- As2GaIn (Cm), Cm chemical order, 44% hetero-pairs: PET-MAD-S 1.6+D3(BJ) (machine-learned potential) atomic volume 25.2 Å3/atom
- Al4P3N (Amm2): MACE-MPA-0 (machine-learned potential) atomic volume 17.8 Å3/atom
- LuIn2Ga (P4/mmm): PBEsol atomic volume 21.4 Å3/atom
- AsVTe4 (Cmmm), at 0.5 GPa: SevenNet-l3i5 (machine-learned potential) atomic volume 29.6 Å3/atom